DFT results

| Crystal | Space group | System | Functional | Remark | Result |
|---|---|---|---|---|---|
| PdPt4Ru(110) slab | P4/mmm | 3.9 Å film | DFT-HSE06 | doubtful | D(E) averaged from about 0.2 eV below to about 0.2 eV above E_F 0.641 states/eV per atom |
| AlGa2Pt2(0001) slab | P-3m1 | 10.3 Å film | MS-PBEl | - | D(E) averaged from about 0.2 eV below to about 0.2 eV above E_F 0.208 states/eV per atom |
| CuNi2Ti(110) slab | P4/mmm | 8.6 Å film | DFT-r2SCAN | - | D(E) averaged from about 0.2 eV below to about 0.2 eV above E_F 0.484 states/eV per atom |
| Al3GaLa(100) slab | I4mm | 10.6 Å film | r2SCAN+rVV10+SOC | doubtful | D(E) averaged from about 0.2 eV below to about 0.2 eV above E_F 0.481 states/eV per atom |
| Zn4PtY5(101) slab | P4/mmm | 13.8 Å film | DFT-PBEsol | - | D(E) averaged from about 0.2 eV below to about 0.2 eV above E_F 1.004 states/eV per atom |
| AuMg2Sr(110) slab | Cmcm | 12.3 Å film | DFT-r2SCAN | - | D(E) averaged from about 0.2 eV below to about 0.2 eV above E_F 0.698 states/eV per atom |
| In2CuAu6(001) slab | P4_2/mnm | 8.0 Å film | AM05 | - | D(E) averaged from about 0.2 eV below to about 0.2 eV above E_F 0.382 states/eV per atom |
| Zn3Zr2Hf | P4/mmm | - | r2SCAN+SOC | - | D(E) averaged from about 0.2 eV below to about 0.2 eV above E_F 0.219 states/eV per atom |
| WTi2VC4 | C2/m | (010) surface, 4.5 Å film | DFT-HSE06 | - | D(E) averaged from about 0.2 eV below to about 0.2 eV above E_F 0.269 states/eV per atom |
| Ti2PtCuAl2 | P-6m2 | (11-20) surface, 6.5 Å film | WC | - | D(E) averaged from about 0.2 eV below to about 0.2 eV above E_F 1.039 states/eV per atom |
| Mo5Ta4Ti | P4/mmm | - | DFT-PBEsol | - | D(E) averaged from about 0.2 eV below to about 0.2 eV above E_F 0.862 states/eV per atom; Voigt–Reuss–Hill shear modulus 63.84 GPa; Young's modulus (Voigt–Reuss–Hill average) 175.4 GPa; elastic stiffness coefficient c11 359.0 GPa; elastic stiffness coefficient c12 165.2 GPa; elastic stiffness coefficient c13 173.4 GPa |
| Al2CuRu3(11-20) slab | P-3m1 | 4.2 Å film | WC | - | D(E) averaged from about 0.2 eV below to about 0.2 eV above E_F 1.286 states/eV per atom |